Simulation summary

(1 1 0)-oriented RhPtNiGa surface (space group F-43m), 4.2 Å film by r2SCAN => average DOS within approximately ±0.2 eV of the Fermi level 0.925 states/eV per atom, spin polarization near the Fermi level -64.95 %, max. atomic spin moment m<sub>s</sub> 1.104 Bohr magnetons